According to MS1, Zr-site vanadium (12-fold site) in tetragonal Zr$_5$Te$_4$ in I4/m (sublattice concentration 1/15) (remark: doubtful: it includes the strain energy of another functional's geometry) has an energy of substitution of 0.96 eV. At the DFT (PBEsol) level, Au-site Ti in hexagonal Au$_2$Nb in P6/mmm (sublattice concentration 1/18) (remark: doubtful) shows an energy of substitution of 0.62 eV. At the DFT-LDA level, Zr-site Hf (site 1 of 2) in trigonal NbTi$_3$Zr$_2$N$_6$ in P3m1 (sublattice concentration 1/8) (remark: doubtful: it includes the strain energy of another functional's geometry) shows an energy of substitution of -0.07 eV. At the AM05 level, In-site Sn (site 2 of 5) in monoclinic GaIn$_5$As$_2$Sb$_4$ in Cm (sublattice concentration 1/15) (remark: doubtful: it includes the strain energy of another functional's geometry) shows an energy of substitution of 0.56 eV.